At the r2SCAN+D3(BJ) level, trigonal V2SnS5Te (space group P3m1, #156) (+1.5% isotropic strain within the (0001) plane) shows a computed band-gap energy of 0.00 eV.